First-principles data

ZrCuSiAs in P4/nmm, neutral Zr vacancy, 32-atom cell, from the pure elements | MACE-MPA-0 (machine-learned potential) | ΔEf: 3.94 eV
cubic NiCu (110) in Pm-3m, cubic, 4.0 Å film | MEAM (force field) | surface energy per unit area: 1.13 J/m2
monoclinic KYSO in P2/m, monoclinic | mBJ | harmonic average of the effective mass of holes over crystal directions: 0.783 m_e
monoclinic GaAl5 (100) in C2/m, monoclinic, 18.1 Å film | GGA-PBE (remark: doubtful: the k-mesh, or the interpolation on it, may be too coarse) | DOS within ~0.2 eV of EF: 0.441 states/eV per atom
orthorhombic FeCoNi (100) in Imm2, orthorhombic, 3.7 Å film | PET-OMat-S (machine-learned potential) | surface energy per unit area: 2.37 J/m2
schiavinatoite (BNbO4), (110) facet, 4.4 Å film | GGA-PBEsol (remark: doubtful: it includes the strain energy of another functional's geometry) | surface energy per unit area: 1.58 J/m2
monoclinic ordered Hf0.8Zr0.2Se2 in C2/m, monoclinic, ultrathin sheet, 1 layer | vdW-DF-C09 | E_vac − E_VBM: 5.72 eV
BiSb3Te6, arsenic replacing tellurium (site 1 of 6) in a sheet, 1 in 12 | GGA-PBEsol (remark: doubtful) | total magnetic moment per cell: 0.332 μB | max. atomic spin moment ms: 0.021 μB